[AMSET (on r2SCAN's bands)] orthorhombic InS₃Sb in Pnma: μ_e in the photodiode = 33.5 cm2/V·s, mobility μ_p of holes in the photodiode material = 6.8 cm2/V·s
[r2SCAN+rVV10] cotunnite-type BaBrCl: calculated lowest direct bandgap = 4.89 eV
[HSE06] orthorhombic Cd₂HgS₃ in Cmc2₁: calculated electronic band gap = 1.58 eV
[r2SCAN] (112̄2) hexagonal Ge₃Hf₅N surface in P6₃/mcm: surface energy σ = 1.83 J m-2
[r2SCAN+rVV10 with independent particles and HSE06's gap, at 589 nm] tetragonal BeCdTe₂ in P4̄m2: birefringence Δn at 589 nm for a photon energy below the direct gap = 0.063, refractive index n at 589 nm (below the direct band gap) = 2.91
[r2SCAN, with independent particles] Au, gap: HSE06: layer thickness d (OD = 3, λ = 193 nm) = 91 nm, refractive index n of the film at 193 nm = 1.74, thin-film extinction coefficient (k) at λ = 193 nm = 1.17
[r2SCAN+rVV10, with independent particles] monoclinic La₃SnTe₂ in C2/c: thin-film extinction coefficient (k) at λ = 248 nm = 2.06, refractive index n of the film at 248 nm = 2.06
[HSE06] orthorhombic O₁₂W₃Y₂: calculated lowest direct bandgap = 6.27 eV, density = 4.24 g cm⁻³, energy above the convex hull of competing phases = -62 meV per atom; vs expt.: density 4.4 g/cm³